Simulation summary

MnCoGe [P6̄2m]
functional: r²SCAN
formation energy per atom: -0.2 eV/atom

C₁₅H₁₄O₅ [P2₁]
functional: r2SCAN+rVV10
formation energy per atom: -0.2 eV/atom

Hf₂ZrPd₄Si₄ [Immm]
functional: r²SCAN
formation energy per atom: -0.9 eV/atom

Sc₆Sn₂B [Fm3̄m]
functional: r²SCAN
formation energy per atom: -0.6 eV/atom

CaBiO₂Br [P2₁/m]
functional: r²SCAN
formation energy per atom: -2.1 eV/atom

half-Heusler ErAuPb
functional: r²SCAN
formation energy per atom: -0.8 eV/atom

Na₂Sc₂UTe₆ [C2/m]
functional: r2SCAN+rVV10
formation energy per atom: -1.3 eV/atom

MnPt₃Zn₄ [I4/mmm]
functional: r²SCAN
formation energy per atom: -0.5 eV/atom